Calculated properties

| formula | space group | method | remark | result |
|---|---|---|---|---|
| Mn₂SSe | I4₁/amd | DFT (r2SCAN) | not the ground state | ρ_calc 4.788 g/cm^3; mean distance to the closest neighbouring atom 2.605 Å; lattice parameter along the a axis 5.357 Å; lattice parameter c 10.68 Å; Mn-site bond length averaged over the 6 nearest neighbours 2.677 Å |
| AuCuS | Cmcm | DFT (r2SCAN) | - | ρ_calc 8.731 g/cm^3; mean distance to the closest neighbouring atom 2.313 Å; lattice parameter along the a axis 3.940 Å; b-axis lattice constant 6.995 Å; lattice parameter c 8.075 Å; Au-site bond length averaged over the 2 nearest neighbours 2.349 Å |
| TiTa4Fe5 | P4/mmm | DFT (PBEsol) | - | ρ_calc 12.82 g/cm^3; mean distance to the closest neighbouring atom 2.600 Å; lattice parameter along the a axis 3.005 Å; lattice parameter c 15.07 Å; Fe-site bond length averaged over the 8 nearest neighbours 2.605 Å |
| Mg8S3O2SeTe2 | Pmm2 | DFT (PBEsol) | - | ρ_calc 3.134 g/cm^3; mean distance to the closest neighbouring atom 2.276 Å; lattice parameter along the a axis 4.024 Å; b-axis lattice constant 8.225 Å; lattice parameter c 10.51 Å; d_avg (Mg site to first-shell neighbours) 2.359 Å |